Calculated properties

SCAN+rVV10 predicts that In substituting for Sn in Fe3SnC in Pm-3m (1 in 8) (remark: doubtful: the cells may be in different spin or electronic states, so their differences needn't come from the stated change) has a density of states within about 0.4 eV of the Fermi level of 0.577 states/eV per atom.
HSE06+D3(BJ) predicts that bromine substituting for selenium (Br_Se) (next to 3 Zr) in TiZr2Se3Te3 in Cm (sublattice concentration 1/9) has a density of states within about 0.4 eV of the Fermi level of 0.252 states/eV per atom.
DFT-r2SCAN predicts that Co5FeTi7 in Cm (remark: doubtful) has a density of states within about 0.4 eV of the Fermi level of 1.012 states/eV per atom, a spin polarisation near the Fermi level of -10.21 % and a largest spin moment on one atom of 2.428 μB.
DFT-HSE06 predicts that ordered Ba0.75Sr0.25Mg2 in R3m has a density of states within about 0.4 eV of the Fermi level of 0.764 states/eV per atom.
HSE06+D3(BJ) gives arsenic substituting for sulfur (As_S) (site 3 of 8) in WNbS4 in R3m (sublattice concentration 1/24) (remark: doubtful: this method may have relaxed the cell to another structure than the given one) a density of states within about 0.4 eV of the Fermi level of 0.267 states/eV per atom.
DFT-PBEsol gives WCa3N3 in P63/m a density of states within about 0.4 eV of the Fermi level of 0.510 states/eV per atom.
DFT (LDA) predicts that Sn2Ir in Fm-3m has a density of states within about 0.4 eV of the Fermi level of 0.456 states/eV per atom.
DFT-PBEsol gives neutral antisite silver on the gold sublattice (Ag_Au) (10-fold site) in In2Ag2Au7 in C2/m (simulation box of 33 atoms) a density of states within about 0.4 eV of the Fermi level of 0.315 states/eV per atom.
DFT-PBEsol gives the neutral magnesium vacancy (V_Mg) in Zr4Mg3 in P63/m (simulation box of 28 atoms) a density of states within about 0.4 eV of the Fermi level of 0.957 states/eV per atom.
DFT-PBEsol predicts that a neutral antimony self-interstitial (Sb_i) in ScY5Sb6 in C2/m (simulation box of 36 atoms) has a density of states within about 0.4 eV of the Fermi level of 0.240 states/eV per atom.
DFT-PBEsol gives a neutral Sr vacancy (16-fold site) in Sr3Zn2Al7 in C2/m (36-atom cell) a density of states within about 0.4 eV of the Fermi level of 0.386 states/eV per atom.
MS-B86bl gives Zr8IrPt15Ag8 in I-4m2 a density of states within about 0.4 eV of the Fermi level of 0.362 states/eV per atom.